Simulation summary

Rb6Cl2I3Br (C2) was studied in rev-vdW-DF2 (remark: doubtful: it includes the strain energy of another functional's geometry), where its alloy formation enthalpy from the Immm parent compounds Rb$_{3}$ClBr$_{2}$ and Rb$_{3}$ClI$_{2}$ equals 3.281 meV per atom.